Simulation summary

crystal; space group; system; method; remark; result
Rb2KWS4; I-42m; -; HSE06; -; "density of states within about 0.4 eV of the Fermi level 0.519 states/eV per atom; highest zone-centre vibration of the computed cell 438.7 cm⁻¹"
Mo-Ru-Ir-Al compound Mo₂RuIr₅Al₄; I4/mmm; uniaxial strain ε = +1.6% along [100]; HSE06; -; "density of states within about 0.4 eV of the Fermi level 0.207 states/eV per atom; energy relative to the unstrained cell 4.377 meV/atom; uniaxial stress, positive in tension 6.275 GPa"
PbSi₂Ge₃; P3m1; -; PBEsol; -; "density of states within about 0.4 eV of the Fermi level 0.226 states/eV per atom; shear modulus (Hill average) 27.59 GPa; Young's modulus (Hill average) 72.05 GPa; elastic constant C11 98.66 GPa; elastic constant C12 45.05 GPa; elastic constant C13 39.34 GPa"
V-Ni-Pd-Pt compound V₈NiPd₂Pt; C2/m; -; HSE06; -; "density of states within about 0.4 eV of the Fermi level 0.745 states/eV per atom; highest zone-centre vibration of the computed cell 319.8 cm⁻¹"
Sr-Cu-Al compound SrCu₂Al₉; P6/mmm; -; PBEsol; -; density of states within about 0.4 eV of the Fermi level 0.415 states/eV per atom
molybdenum niobium nitride MoNb₅N₆; P-6m2; -; r²SCAN+SOC; -; density of states within about 0.4 eV of the Fermi level 0.262 states/eV per atom
Ni-Al compound NiAl₂; Immm; -; WC; -; density of states within about 0.4 eV of the Fermi level 0.336 states/eV per atom
Fe-Zn-Ga-Al compound Fe₄ZnGa₃Al₄; Imm2; -; r2SCAN; -; density of states within about 0.4 eV of the Fermi level 0.473 states/eV per atom
Zr2AlB6; R-3m; -; HSE03; -; density of states within about 0.4 eV of the Fermi level 0.140 states/eV per atom
ordered Zr₂As₀.₅P₀.₅; Imma; -; r2SCAN; -; "density of states within about 0.4 eV of the Fermi level 0.551 states/eV per atom; highest zone-centre vibration of the computed cell 312.5 cm⁻¹; energy of mixing from Zr2As and Zr2P in the P4/nmm structure 6.577 meV/atom"
Nb-W compound Nb₅W₃; R32; -; WC; -; density of states within about 0.4 eV of the Fermi level 1.085 states/eV per atom
Ga₅AlN₄As₂; P3m1; -; WC; -; density of states within about 0.4 eV of the Fermi level 0.115 states/eV per atom
hafnium tantalum molybdenum carbide Hf₂Ta₃MoC₆; P-3m1; -; AM05; -; density of states within about 0.4 eV of the Fermi level 0.333 states/eV per atom
HgO2; Pa-3; at 10 GPa; PBEsol; -; density of states within about 0.4 eV of the Fermi level 0.255 states/eV per atom
Ni-Pt-Au compound NiPt₂Au₉; C2/m; -; LDA; -; density of states within about 0.4 eV of the Fermi level 0.528 states/eV per atom
TaW4; P-1; -; OFR2; -; density of states within about 0.4 eV of the Fermi level 0.395 states/eV per atom
cesium palladium copper chloride Cs₂PdCuCl₆; I4/mmm; -; r²SCAN+rVV10; -; density of states within about 0.4 eV of the Fermi level 0.263 states/eV per atom
Ir-Pb compound IrPb; P6₃/mmc; -; r²SCAN+SOC; -; density of states within about 0.4 eV of the Fermi level 0.619 states/eV per atom
Ba₂Sr₂Zn₄Si₃Ge; I4mm; -; GAM; doubtful; density of states within about 0.4 eV of the Fermi level 0.184 states/eV per atom
Ni-Au-Sn compound NiAuSn₄; P4/mmm; -; PBEsol; -; "density of states within about 0.4 eV of the Fermi level 0.471 states/eV per atom; highest zone-centre vibration of the computed cell 162.5 cm⁻¹"
silver aluminum boride Ag₃AlB₈; P6/mmm; keeping the Mg₃AlB₈ lattice; PBEsol; -; density of states within about 0.4 eV of the Fermi level 0.242 states/eV per atom
Mn-In compound MnIn; Pm-3m; -; r2SCAN; not the ground state; "density of states within about 0.4 eV of the Fermi level 0.584 states/eV per atom; highest zone-centre vibration of the computed cell 163.4 cm⁻¹; largest spin moment on one atom 4.150 μB"
Ni₄BiP₃Te₄; P3m1; -; revTPSS; -; density of states within about 0.4 eV of the Fermi level 0.482 states/eV per atom
AgGeSeS₂; C2/m; -; optB88-vdW; -; density of states within about 0.4 eV of the Fermi level 0.430 states/eV per atom
Mo-Rh-Al compound Mo₂RhAl₉; P312; -; HSE06; -; density of states within about 0.4 eV of the Fermi level 0.245 states/eV per atom
ordered Hf₁.₅Ti₀.₅Pd; P4mm; -; PBEsol; -; density of states within about 0.4 eV of the Fermi level 0.697 states/eV per atom
TaGe2; I4/mcm; -; sX-LDA; -; density of states within about 0.4 eV of the Fermi level 0.528 states/eV per atom
hafnium tungsten vanadium carbide Hf₂W₃VC₆; P3m1; -; r²SCAN+SOC; -; density of states within about 0.4 eV of the Fermi level 0.387 states/eV per atom
CdHgSb₂As₂; Pm; -; WC; -; density of states within about 0.4 eV of the Fermi level 0.377 states/eV per atom
BaCaCu₄Si₄N₂; Cmmm; -; r2SCAN; -; "density of states within about 0.4 eV of the Fermi level 0.285 states/eV per atom; highest zone-centre vibration of the computed cell 970.5 cm⁻¹"
cadmium thallium chloride CdTlCl; P4/nmm; -; HSE12; -; density of states within about 0.4 eV of the Fermi level 0.108 states/eV per atom
Ag₄Br₂I₅Cl; Cm; -; rVV10; -; "density of states within about 0.4 eV of the Fermi level 0.597 states/eV per atom; shear modulus (Hill average) 6.77 GPa; Young's modulus (Hill average) 18.46 GPa; highest zone-centre vibration of the computed cell 198.8 cm⁻¹; energy of mixing from Ag2BrCl3 and Ag2BrI3 in the Pm structure -5.150 meV/atom; Poisson's ratio (Hill average) 0.363"